Computed values

[r2SCAN+rVV10] tetragonal-phase (P4mm) BaTiO3(001) with SrO-terminated SrRuO3(001) top and bottom contacts shorted together, 17 cation planes thick, ending in TiO2, at -2% biaxial strain, cubic perovskite SrRuO3 strained to fit the film, abrupt single-domain model, at the interface that the polarization points away from (remark: not checked against measurements): interfacial Ti–Sr contact density (Ti in the film, Sr in the electrode) = 26.5 per nm², minimum d(Ti–Sr) across the interface (film Ti, electrode Sr) = 3.37 Å, average Ti(film)–Sr(electrode) contact distance = 3.37 Å, interfacial Ba–Sr contact density (Ba in the film, Sr in the electrode) = 6.6 per nm², minimum d(Ba–Sr) across the interface (film Ba, electrode Sr) = 3.96 Å, average Ba(film)–Sr(electrode) contact distance = 3.96 Å